Calculated properties

Within HSE06@PBE, monoclinic Pb$_3$GeO$_4$ (Cm) (in the unit cell of Sn$_3$GeO$_4$) is found to have a theoretical band gap of 2.29 eV.

rhombohedral ordered InTe$_{0.5}$Se$_{0.5}$ (R3m) was studied in PBE+D3(BJ) (remark: doubtful: the gap is so narrow that the bands may be crossed or inverted), where its theoretical band gap equals 0.10 eV.

Within rVV10, WMoTe4 (P-6m2) is found to have a theoretical band gap of 0.73 eV.

Within DFT-r2SCAN, hexagonal ordered Mo$_{0.5}$W$_{0.5}$N (P-6m2) is found to have a theoretical band gap of 0.00 eV.

NiAs2 (C2/c) (+2% uniaxial strain along [001]) was studied in GW (G₀W₀@PBE) (remark: doubtful: the step to a band edge, which was taken from another method's bands, may not hold here), where its theoretical band gap equals 0.30 eV. Experiment gives unstrained NiAs2 (β, rammelsbergite, marcasite type, Pnnm) a band gap of 0.05 eV (ceramic, thermal gap, approximate, from data at 400-500 K, resistivity vs temperature).

Within DFT (LDA), a freestanding sheet of CuI is found to have a theoretical band gap of 2.51 eV.

orthorhombic PbZrO$_3$ (Amm2) (uniaxially strained by -1.5% along [010]) was studied in HSE06@PBE, where its theoretical band gap equals 3.66 eV.

Within PBE0+D4, 3C-AlN (uniaxially strained by +1% along [001]) is found to have a theoretical band gap of 5.22 eV. When unstrained AlN (zincblende, F-43m) is measured, the band gap is 5.4 eV (indirect).

tetragonal La$_3$FeAl$_2$O$_9$ (P4/mmm) (under biaxial strain of -2% in the (110) plane) was studied in DFT-PBEsol, where its theoretical band gap equals 0.00 eV.

Within r2SCAN+D4, trigonal CuSbCl$_2$I$_2$ (P3m1) (2 GPa) is found to have a theoretical band gap of 0.00 eV.

Within HSE06@PBE, tetragonal Cs$_2$BaSnI$_6$ (P4/m) is found to have a theoretical band gap of 2.13 eV.

trigonal AuBiNF (P3m1) was studied in DFT (LDA), where its theoretical band gap equals 0.55 eV.